First-principles data

With ωB97X-D3(BJ), we obtain for the product-side complex on the gas-phase ligand-exchange pathway from RhHCl2 + AlH3 to RhH2Cl + AlH2Cl (2S+1 = 3) a H-H Mayer bond order (additional bond between the two reactants) of 0.15, a total Hirshfeld charge on the first reactant's atoms of -0.12 e and a net spin population on the first reactant's atoms of 1.84.